Cl6 Pb1 Sr1 (R-3m, no. 166) (on the lattice of SrPtCl6) was studied in r2SCAN+D3(BJ), where its calculated bandgap energy equals 0.9 eV. Ba1 F10 Sc2 Sr1 (C2, no. 5) was studied in HSE06 (remark: doubtful), where its average electron effective mass equals 5.92 m₀.